Computed values

At the r2SCAN level, amorphous Si₂₃.₅Sc₁₀.₅Y₂.₂O₆₀.₁N₃.₈ (remark: a learned potential made the glass) shows a formation energy of -3.028 eV atom⁻¹.